Simulation summary

amorphous InGaZnO4 of low density (4.75 g/cm³), Zn atom (bonded to 4 O at 1.91 to 2.09 Å), defect-free, quenched sample 2
functional: r2SCAN with semicore states
remark: such values missed their lab check; a learned potential made the glass
C_Q (e²qQ/h) of ⁶⁷Zn: 14.0 MHz